Calculated properties

Si(001)-(2×1) slab with the remaining surface sites passivated by hydrogen, band of the rock of SiH2 bonded to Cl and Sn (one mode per cell) at the reacting site after the step SiH2Cl2(g) → SiH2Cl* + Cl* (at the two atoms of one dimer (bare Si and bare Sn)), in-plane cell area of 2.4 nm²
functional: rev-vdW-DF2
remark: the product may have lower forms
wave number (harmonic): 422 1/cm

amorphous SiO2 surface with 4.1 OH groups per nm², band of the C-H stretch of CH2 bonded to C and N (the higher in wavenumber of 2 such; one mode per cell) at the reacting site after the step O-H* + O-Hf(NEtMe)3* → (O)2Hf(NEtMe)2* + HNEtMe (earlier: Hf(NEtMe)4 binds at O-H and loses NEtMe as HNEtMe), in-plane cell area of 1.5 nm²
functional: r2SCAN+rVV10
remark: such values missed their lab check in r2SCAN+rVV10; one small patch, and a learned potential made the glass; the product may have lower forms
wave number (harmonic): 3045 1/cm
anharmonic vibrational frequency in the Morse approximation: 2913 1/cm
harmonic frequency with H replaced by D: 2252 1/cm

(0001) surface of β-Si3N4 bearing 6.0 NH2 and 6.0 NH per square nanometer, band of the antisymmetric C-H stretch of CH3 bonded to N (2 modes per cell) at the reacting site after the step N-H* + SiMe2(NMe2)2 → N-SiMe2(NMe2)* + HNMe2, in-plane cell area of 1.5 nm²
functional: r2SCAN+rVV10
remark: such values missed their lab check in r2SCAN+rVV10; the product may have lower forms
intensity-weighted average harmonic wavenumber: 3098 1/cm
anharmonic vibrational frequency in the Morse approximation: 2966 1/cm
harmonic frequency with H replaced by D: 2290 1/cm

hydroxylated (-111) face of monoclinic-phase HfO2 with singly coordinated OH at 2.3 nm⁻² and bridging OH at 2.3 nm⁻², band of the bend of OH bonded to two Hf (mixed with the Hf-O stretch of OH bonded to two Hf; the 4th highest in wavenumber of 5 such; one mode per cell) at the reacting site after the step O-HfCl3* + H2O → O-HfCl2(OH)* + HCl (earlier: HfCl4 binds at O-H and loses Cl as HCl), in-plane cell area of 1.3 nm²
functional: rev-vdW-DF2
remark: such values missed their lab check in r2SCAN+rVV10; the product may have lower forms
wave number (harmonic): 593 1/cm